{"formula": "W2Mo2C3", "sg": "P63/mmc", "xc": "PBEsol", "bulk modulus B_0 [GPa]": 349}
{"formula": "Mg2IrSn", "sg": "P63/mmc, No. 194", "xc": "r2SCAN", "bulk modulus B_0 [GPa]": 103}
{"formula": "Pd2CuZn2Ga", "sg": "Pmc21, No. 26", "xc": "r2SCAN", "bulk modulus B_0 [GPa]": 151}
{"formula": "Hf2CBi", "sg": "R-3m, No. 166", "xc": "r2SCAN", "bulk modulus B_0 [GPa]": 131}
{"formula": "Lu2O3 (lutetium sesquioxide)", "sg": "Ia-3, No. 206", "xc": "r2SCAN", "bulk modulus B_0 [GPa]": 163, "lab value": "bulk modulus = 138.96 GPa (Mn2O3 type, polycrystal, 293 K, isothermal, 96% dense, resonance)"}
{"formula": "Hf6MoN7", "sg": "R-3, No. 148", "xc": "r2SCAN", "bulk modulus B_0 [GPa]": 285}
{"formula": "Ag2BiNi2V2O8(AsO4)", "sg": "Cc, No. 9", "xc": "r2SCAN+U", "bulk modulus B_0 [GPa]": 106}
{"formula": "YAgTe2", "sg": "P-421m, No. 113", "xc": "r2SCAN", "bulk modulus B_0 [GPa]": 45}
{"formula": "BaLa2Hf(BO3)4", "sg": "P-1, No. 2", "xc": "r2SCAN", "bulk modulus B_0 [GPa]": 95}
{"formula": "AgAuZn2", "sg": "Fm-3m, No. 225", "xc": "r2SCAN", "bulk modulus B_0 [GPa]": 124}
{"formula": "InGeTe2", "sg": "R-3m, No. 166", "xc": "LDA", "bulk modulus B_0 [GPa]": 56}
{"formula": "SrPd3Ag2", "sg": "P6/mmm, No. 191", "xc": "r2SCAN", "bulk modulus B_0 [GPa]": 100}
{"formula": "InS (indium(II) sulfide)", "sg": "P63/mmc, No. 194", "xc": "r2SCAN+rVV10", "bulk modulus B_0 [GPa]": 32}
{"formula": "DyMgGa", "sg": "P-62m, No. 189", "xc": "r2SCAN", "bulk modulus B_0 [GPa]": 66}
{"formula": "BaScSb", "sg": "P4/nmm, No. 129", "xc": "r2SCAN+rVV10", "bulk modulus B_0 [GPa]": 37}
{"formula": "YF3", "sg": "P-3c1", "xc": "r2SCAN", "bulk modulus B_0 [GPa]": 137}